| Compound | Symmetry | Functional | Result |
|---|---|---|---|
| Ga2CuPtCa | P4/nmm | r2SCAN | Pt 5d orbital occupancy per atom 9.1; barycentre of the filled part of the Pt 5d band referenced to the Fermi energy -3.70 eV; Cu 3d orbital occupancy per atom 9.7; barycentre of the filled part of the Cu 3d band referenced to the Fermi energy -3.40 eV; Ga 4s orbital occupancy per atom 1.3; barycentre of the filled part of the Ga 4s band referenced to the Fermi energy -6.69 eV |
| C6H15ClN2O | P21 | r2SCAN+rVV10 | N 2p orbital occupancy per atom 4.0; VBM-referenced center of mass of the occupied N 2p partial DOS -6.13 eV; Cl 3p orbital occupancy per atom 5.7; VBM-referenced center of mass of the occupied Cl 3p partial DOS -0.49 eV |
| Au4Tm | I4/m | r2SCAN | Tm 5d orbital occupancy per atom 2.4; barycentre of the filled part of the Tm 5d band referenced to the Fermi energy -3.41 eV; Au 5d orbital occupancy per atom 9.7; barycentre of the filled part of the Au 5d band referenced to the Fermi energy -4.69 eV |
| Au6AgGe | P4/mmm | r2SCAN | Ge 4p orbital occupancy per atom 2.8; barycentre of the filled part of the Ge 4p band referenced to the Fermi energy -4.07 eV |
| AmZn5 | P6/mmm | r2SCAN | Am 6d orbital occupancy per atom 3.2; barycentre of the filled part of the Am 6d band referenced to the Fermi energy -2.75 eV; Am 5f orbital occupancy per atom 6.8; barycentre of the filled part of the Am 5f band referenced to the Fermi energy -0.60 eV; Zn 3d orbital occupancy per atom 10; barycentre of the filled part of the Zn 3d band referenced to the Fermi energy -7.63 eV |
| Sn3MgBa2 | Cm | r2SCAN | Ba 5p orbital occupancy per atom 6.0; barycentre of the filled part of the Ba 5p band referenced to the Fermi energy -14.21 eV; Sn 5s orbital occupancy per atom 1.6; barycentre of the filled part of the Sn 5s band referenced to the Fermi energy -7.41 eV; Sn 5p orbital occupancy per atom 3.5; barycentre of the filled part of the Sn 5p band referenced to the Fermi energy -2.11 eV |
| In2Ti6S | P-62m | r2SCAN | Ti 3d orbital occupancy per atom 3.0; barycentre of the filled part of the Ti 3d band referenced to the Fermi energy -1.28 eV; In 5s orbital occupancy per atom 1.2; barycentre of the filled part of the In 5s band referenced to the Fermi energy -6.03 eV; In 5p orbital occupancy per atom 2.6; barycentre of the filled part of the In 5p band referenced to the Fermi energy -2.32 eV |
| rock-salt erbium bismuthide | - | r2SCAN+rVV10 | Er 5d orbital occupancy per atom 2.0; Bi 6s orbital occupancy per atom 1.6; barycentre of the filled part of the Bi 6s band referenced to the Fermi energy -10.97 eV; Bi 6p orbital occupancy per atom 3.9; barycentre of the filled part of the Bi 6p band referenced to the Fermi energy -2.46 eV |
| PdNiLaSb2 | P4/nmm | r2SCAN | La 5d orbital occupancy per atom 2.2; barycentre of the filled part of the La 5d band referenced to the Fermi energy -2.72 eV; La 4f orbital occupancy per atom 0.2; barycentre of the filled part of the La 4f band referenced to the Fermi energy -1.79 eV; Ni 3d orbital occupancy per atom 8.9; barycentre of the filled part of the Ni 3d band referenced to the Fermi energy -2.16 eV |
| alpha-Al2O3 | R-3c | r2SCAN | Al 3p orbital occupancy per atom 0.7; VBM-referenced center of mass of the occupied Al 3p partial DOS -3.72 eV; O 2p orbital occupancy per atom 5.2; VBM-referenced center of mass of the occupied O 2p partial DOS -2.50 eV |
| RhBa4S | C2/m | r2SCAN+rVV10 | Ba 5p orbital occupancy per atom 6.0; barycentre of the filled part of the Ba 5p band referenced to the Fermi energy -14.22 eV; Rh 4d orbital occupancy per atom 9.1; barycentre of the filled part of the Rh 4d band referenced to the Fermi energy -1.85 eV; S 3p orbital occupancy per atom 5.5; barycentre of the filled part of the S 3p band referenced to the Fermi energy -3.75 eV |
| CoTe2I | P-1 | r2SCAN+rVV10 | I 5p orbital occupancy per atom 5.2; barycentre of the filled part of the I 5p band referenced to the Fermi energy -2.80 eV |